{"formula": "NS₃Tb₃", "sg": "#62", "xc": "HSE06", "volume [Å^3/atom]": 21.2}
{"formula": "CuGe₄Hf₄", "sg": "#12", "xc": "r2SCAN", "volume [Å^3/atom]": 17.4}
{"formula": "K₂MgMoO₁₀P₂", "sg": "#1", "xc": "r2SCAN", "volume [Å^3/atom]": 14.1}
{"formula": "Si₄W₃", "sg": "#139", "xc": "r2SCAN", "volume [Å^3/atom]": 13.7}